PBEsol predicts that KMgP [P4/nmm] has a lowest zone-centre optic mode frequency (negative when imaginary) of 107.2 cm⁻¹, a mean κ_lat (T = 300 K) of 4.161 W m-1 K-1, a lattice contribution to the thermal conductivity normal to the c axis at 300 K of 5.272 W m-1 K-1, a lattice contribution to the c-axis thermal conductivity at 300 K of 1.939 W m-1 K-1 and a mean phonon thermal conductivity κ_ph at 300 K, excluding phonon-isotope scattering of 4.229 W m-1 K-1.